First-principles data

1. rhombohedral CdPbAgNaCl₆ (R3): r2SCAN+D3(BJ) (remark: doubtful: it includes the strain energy of another functional's geometry) energy of mixing ΔE_mix (reference states: Na₂PbCdCl₆ and Ag₂PbCdCl₆, both in space group R3) 0.795 meV/atom